We ran r²SCAN on HSE06 geometries on a nearest-neighbor H_i–Fe_i pair in Si-I (charge +2, spin 3/2, about Cs symmetry, nucleus: Fe with 10 Si at 2.42 to 2.81 Å, part of the defect and with the most spin) and found that its net unpaired spin inside the atomic Voronoi polyhedron is 2.544 electrons.